{"formula": "Ag2ScGaSe4", "sg": "I-4", "xc": "GGA-PBEsol", "me* [m0]": 0.28}
{"formula": "ZrRb₂ClI₃Br₂", "sg": "No. 8", "xc": "r²SCAN+rVV10+SOC", "remark": "doubtful", "me* [m0]": 1.39}
{"formula": "LaCsTe₂", "sg": "No. 160", "xc": "TASK", "me* [m0]": 0.85}
{"formula": "RbLiMgO2", "sg": "C2/m", "xc": "r²SCAN+D3(BJ)-ATM", "me* [m0]": 0.42}
{"formula": "Pb₅SnS₂Se₄", "sg": "No. 12", "xc": "r²SCAN", "remark": "doubtful", "me* [m0]": 0.15}
{"formula": "Ti₂S₄Br₃Cl", "sg": "No. 1", "xc": "HSE06+D3(BJ)", "me* [m0]": 2.31}
{"formula": "NbTaO₂I₄", "sg": "No. 8", "xc": "rVV10", "remark": "doubtful", "me* [m0]": 0.91}
{"formula": "BiTlNa₂I₆", "sg": "No. 146", "xc": "vdW-DF-C09", "remark": "doubtful", "me* [m0]": 0.73}